crystal & space group & system & functional & Bader charge of the Cl atom in charge state +1 [e] \\
\hline
ordered Sc$_{0.125}$Al$_{0.875}$N & Cm & Cl interstitial, ordered phase of the alloy & DFT-r2SCAN & -0.34 \\